GGA-PBE run on (010) HgCd2SeTe2 surface (Imm2), film thickness 6.9 Å finished: ionization potential = 5.2 eV